crystal & system & theory & remark & net Bader charge on the adsorbate [e] & work function change on adsorption [eV] & highest harmonic wavenumber of the adsorbate [cm-1] \\
\hline
Al(CH3)3 adsorbed on the Mo(110) surface precovered with 14.3 × 10^14 Al atoms/cm² & 1.12 nm² cell & rev-vdW-DF2 & an adsorbed state may be short-lived & -0.14 & 0.08 & 3011 \\
Ni(acac)2 adsorbed on Ni/Si-terminated NiSi(111) precovered with 7.8 Ni per nm² & 1.54 nm² cell, acac: acetylacetonate & rev-vdW-DF2 & - & -0.24 & -0.92 & 3084 \\